{"formula": "amorphous In-Ga oxide (In:Ga = 1:2)", "case": "O atom (bonded to 1 In and 2 Ga at 1.89 to 2.25 Å), defect-free, quenched sample 2", "xc": "r2SCAN", "remark": "such values missed their lab check; a learned potential made the glass", "NQCC C_Q for ¹⁷O [MHz]": -3.16, "asymmetry parameter of the nuclear quadrupole interaction": 0.87}
{"formula": "self-trapped holes (a peroxide at charge +2) in amorphous InGaZnO4 (cooled at 3 K/ps)", "case": "on atoms within a few Å of an O site at the top of the valence band, originally bonded to Ga at 1.80 Å, Zn at 1.91 Å, Zn at 1.98 Å, Fermi level at the conduction band minimum, against the perfect film", "xc": "HSE06", "remark": "a learned potential made the glass; not checked against measurements, and a related check on crystals missed; a single hole may be bound too weakly; one site in one model", "E_form, charge state +1 [eV]": 2.03}